DFT results

We ran PBE+D3(BJ) on NbS2 (niobium disulphide) (P63/mmc, No. 194) (remark: doubtful) and found that its DOS near E_F (about ±0.4 eV) is 0.682 states/eV per atom.